At the DFT-PBE level, monoclinic HfVTe₄ in P2/m, no. 10 shows a DOS near E_F (about ±0.2 eV) of 0.491 states/eV per atom, a spin polarisation in the vicinity of the Fermi level of 56.34 % and a maximum local spin moment of 1.429 μB. At the WC level, a (110)-oriented monoclinic Ni₃Ga₄ surface in C2/m, no. 12 (10.9 Å thick layer) shows a DOS near E_F (about ±0.2 eV) of 0.510 states/eV per atom. According to WC+SOC, rock-salt HfC in Fm-3m has a DOS near E_F (about ±0.2 eV) of 0.129 states/eV per atom. According to DFT-PBEsol, a (0001)-oriented hcp Zr surface (7.8 Å thick layer) has a DOS near E_F (about ±0.2 eV) of 1.750 states/eV per atom. At the DFT-PBE level, a (100) film of SnO2 (about 7 Å thick, with Se for the outermost O) shows a DOS near E_F (about ±0.2 eV) of 0.189 states/eV per atom. According to vdW-DF, a (010)-oriented orthorhombic Ta₂WCN₂ surface in Amm2, no. 38 (7.3 Å thick layer) has a DOS near E_F (about ±0.2 eV) of 0.483 states/eV per atom. According to DFT-PBEsol, a film, in (001) orientation, of Ir (~10 Å thick, outermost Ir replaced by Co) has a DOS near E_F (about ±0.2 eV) of 1.338 states/eV per atom, a spin polarisation in the vicinity of the Fermi level of -46.45 % and a maximum local spin moment of 1.803 μB. At the DFT-PBE level, a (100)-oriented monoclinic Ti₅NbN₆ surface in C2/m, no. 12 (9.0 Å thick layer) shows a DOS near E_F (about ±0.2 eV) of 0.435 states/eV per atom. According to DFT-PBE, rutile WO₂ has a DOS near E_F (about ±0.2 eV) of 0.262 states/eV per atom. According to DFT-PBEsol, a (010)-oriented monoclinic IrPtGeSi surface in P2₁/m, no. 11 (7.2 Å thick layer) has a DOS near E_F (about ±0.2 eV) of 0.460 states/eV per atom. According to PBE+SOC, a (111)-oriented cubic Au surface in Im3̄m, no. 229 (8.4 Å thick layer) has a DOS near E_F (about ±0.2 eV) of 0.398 states/eV per atom. According to LDA (VWN), a 2D sheet of rhombohedral Ti₂Te₂P in R3̄m, no. 166 (3L) has a DOS near E_F (about ±0.2 eV) of 0.473 states/eV per atom.